Simulation summary

We ran DFT (r2SCAN) on the (010) surface of Pd2Te (Pnma) and found that its surface energy per unit area is 0.34 J m⁻².

We ran DFT (r2SCAN) on monoclinic Ba2CaUO6 (P2_1/c) and found that its lattice thermal conductivity along the most conductive direction at 300 K (BTE, r2SCAN) is 1.60 W/(m K).

When rhombohedral Hf4CN3 (R-3m) is calculated with DFT (r2SCAN), the enthalpy of formation is -1.75 eV per atom.

We ran DFT (r2SCAN) on orthorhombic ZnZrN2 (Pna2_1) and found that its enthalpy of formation is -1.06 eV per atom.

When rhombohedral NbTeSe (R3m) is calculated with vdW-DF3-opt2, the atomic volume is 24.0 Å3/atom.

We ran HSE06 with spin-orbit coupling on rhombohedral BiInS2 (R-3m) and found that its calculated bandgap is 0.27 eV.

When monoclinic KTa2Te4 (C2/m) is calculated with vdW-DF3-opt2, for its lowest face, the surface formation energy per unit area is 0.29 J m⁻² and the work function is 2.20 eV.

We ran DFT (r2SCAN) on orthorhombic Fe3Ir5(221) (Cmmm) and found that its work function Φ is 5.10 eV.

We ran Boltzmann equation in r2SCAN+rVV10 on MgHg3Se4 (I-42m) (temperature: 300) and found that its r2SCAN BTE mode-averaged phonon linewidth normalized by frequency at 300 K is 11.80 %.

When Ca3Al3N5 (P-1) is calculated with DFT (r2SCAN), the crystal density is 3.10 g/cc, the E_compound − E_competing phases is -6 meV per atom and the cohesive energy per atom is 5.12 eV per atom.

We ran r2SCAN+rVV10 on monoclinic GaAlS3 (Cc) and found that its atomic volume is 21.4 Å3/atom.

When orthorhombic Ba5In4Te4S7 (Imm2) is calculated with AMSET (on r2SCAN's bands), the μ_e in the photodiode is 66.9 cm²/Vs and the mobility μ_p of holes in the photodiode material is 8.3 cm²/Vs.

We ran r2SCAN+rVV10 on alpha-BiTaO4 and found that its crystal density is 9.19 g/cc, its E_compound − E_competing phases is -32 meV per atom and its cohesive energy per atom is 6.19 eV per atom. When BiTaO4 (phase not stated) is measured, the density is 9.149 g/cm³ (from XRD lattice parameters).

We ran hybrid DFT (HSE06) on MgGa2GeN4 (I-42m) and found that its calculated min. direct gap is 3.43 eV.

We ran hybrid DFT (HSE06) on tetragonal BeZnGe2Sb4 (I-42m) and found that its phonon MFP at 50% of cumulative κ_L at 300 K from the HSE06 Boltzmann transport equation is 537.5 nm, its HSE06-BTE ratio of four-phonon to total scattering for heat-conducting modes at T = 300 K is 11.4 % and its HSE06 isotope effect P = κ_pure/κ_nat − 1 on the lattice thermal conductivity at 300 K is 3.9 %.

When the (01-13) surface of Sc2SBr2 (P3m1) is calculated with r2SCAN+rVV10 (remark: perhaps lowered by a distortion), the surface energy per unit area is 0.15 J m⁻².

When orthorhombic CaV2O5 (Pmmn) is calculated with hybrid DFT (HSE06) (remark: without scattering by spins), the a-axis lattice thermal conductivity at 300 K (BTE, HSE06) is 6.99 W/(m K), the HSE06 phonon thermal conductivity in the b direction at 300 K from Boltzmann transport theory is 5.87 W/(m K), the lattice thermal conductivity along the c axis at 300 K (BTE, HSE06) is 3.59 W/(m K), the HSE06-BTE average κ_lat at 300 K with no isotope scattering is 5.51 W/(m K) and the largest eigenvalue of the κ_l tensor at 300 K (HSE06 + BTE) is 6.99 W/(m K).

When orthorhombic Tm2Te3 (Fddd) is calculated with hybrid DFT (HSE06), the largest eigenvalue of the κ_l tensor at 300 K (HSE06 + BTE) is 2.31 W/(m K).

When monoclinic Ag2Au3Ga (C2/c) is calculated with DFT (r2SCAN), the enthalpy of formation is -0.10 eV per atom.

When trigonal Sc2SeS2 (P-3m1) is calculated with HSE06+D3, the atomic volume is 20.0 Å3/atom.

We ran DFT (r2SCAN) on tetragonal HfTi4N4 (I4/m) and found that its width of the energy window where the principal components of Re ε differ in sign is 0.00 eV, its chroma is 10, its color coordinate L* is 85, its CIELAB a* is -4, its b* is 10 and its plasma energy (minimum over polarisation directions) is 3.99 eV.

When trigonal TiCr3Al2C2 (P3m1) is calculated with DFT (r2SCAN), the total magnetic moment per atom is 0.00 μB per atom.

We ran DFT (r2SCAN) on monoclinic Na2Y2O(BO3)2 (P2_1/c) and found that its phonon MFP at 50% of cumulative κ_L at 300 K from the Boltzmann transport equation with r2SCAN is 9.5 nm, its isotropic average of the lattice thermal conductivity tensor at 300 K without isotopic disorder (phonon Boltzmann equation, r2SCAN meta-GGA) is 1.41 W/(m K) and its four-phonon scattering rate of heat-carrying phonons normalized to their total rate at 300 K (Boltzmann equation, r2SCAN functional) is 21.0 %.

When orthorhombic Ag2FeGeSe4 (Pmn2_1) is calculated with DFT (r2SCAN), the enthalpy of formation is -0.27 eV per atom. Measurements on Ag2FeGeSe4 (phase not stated) find a formation enthalpy of -228.7 kJ/mol (298 K, first of two phase regions, EMF of galvanic cells).